Computed values

We ran LAK ΔSCF on r2SCAN geometries on an O atom (neighbours Ga at 1.95 Å (which has 4 O), In at 2.10 Å (6 O), In at 2.12 Å (6 O); 3.27 Å from the defect) at an O vacancy (charge 0; the missing O was bonded to 1 Ga and 2 Zn; nearest metals Ga at 1.6 Å, Zn at 1.7 Å, Zn at 1.7 Å, Zn at 3.0 Å and Zn at 3.2 Å) in a-In–Ga–Zn–O with cation ratio In:Ga:Zn = 5:1:3 (remark: not checked against measurements; a learned potential made the glass) and found that its O 1s XPS binding energy shift vs. the mean over O atoms in the defect-free film is -0.11 eV.